Formula & System & Theory & Remark & Result \\
\hline
GeBiSbTe4 & 2D sheet, uniaxial Δa/a_0 = +3%, with a the shortest lattice vector & GGA-PBEsol & doubtful & ionization potential (IP) 4.7 eV \\
SnS2 & sheet & revPBE+D3(BJ) & - & EA 4.3 eV \\